Calculated properties

formula & system & theory & result \\
\hline
the 180° domain wall on (100) in polar orthorhombic (Pca21) ZrO2 & with the tetragonal pattern reversed and the polar layers in register, strained across the polar axis by 0% along a and +1.5% along b & r²SCAN+rVV10 & d_mean(Zr) inside a domain 2.167 Å; mean Zr bond length at the domain wall 2.179 Å; mean Zr bond length at the transition state for domain-wall motion 2.168 Å \\
the 180° domain wall on (110) in polar orthorhombic (Pca21) Hf0.5Zr0.5O2 & with the tetragonal pattern kept and the polar layers in register, cations ordered in planes that alternate along c & r²SCAN+rVV10 & d_mean(Zr) inside a domain 2.159 Å; d_mean(Hf) inside a domain 2.144 Å; mean Zr bond length at the domain wall 2.164 Å; mean Hf bond length at the domain wall 2.210 Å; mean Hf bond length at the transition state for domain-wall motion 2.195 Å; mean Zr bond length at the transition state for domain-wall motion 2.191 Å \\
(010) 180° DW in polar Pca21-phase Zr0.750Ti0.250O2 & tetragonal pattern in antiphase across the wall, in-register polar layers, local Pbca (space group 61) arrangement, 168-site random-alloy model, one configuration only & r²SCAN+rVV10 & d_mean(Zr) inside a domain 2.168 Å; d_mean(Ti) inside a domain 2.013 Å; mean Zr bond length at the domain wall 2.160 Å; mean Ti bond length at the domain wall 2.066 Å \\
(010) 180° DW in polar Pca21-phase Zr0.911Si0.089O2 & tetragonal pattern in antiphase across the wall, in-register polar layers, local Pbca (space group 61) arrangement, 168-site random-alloy model, one configuration only & r²SCAN+rVV10 & d_mean(Zr) inside a domain 2.213 Å; d_mean(Si) inside a domain 1.733 Å; mean Zr bond length at the domain wall 2.234 Å \\
(010) 180° DW in polar Pca21-phase Hf0.375Zr0.625O2 & tetragonal distortion pattern preserved across the wall, polar layers aligned, single random configuration of 216 sites & r²SCAN+rVV10 & d_mean(Zr) inside a domain 2.159 Å; d_mean(Hf) inside a domain 2.146 Å; mean Zr bond length at the domain wall 2.177 Å; mean Hf bond length at the domain wall 2.161 Å \\
the 180° domain wall on (010) in polar orthorhombic (Pca21) Zr0.944Ti0.056O2 & with the tetragonal pattern kept and the polar layers in register, one random arrangement of 216 sites & r²SCAN+rVV10 & d_mean(Zr) inside a domain 2.159 Å; d_mean(Ti) inside a domain 2.084 Å; mean Zr bond length at the domain wall 2.207 Å \\